HSE03 predicts that SnRhLu (P31m) has a density of states within about 0.4 eV of the Fermi energy of 0.460 states/eV per atom.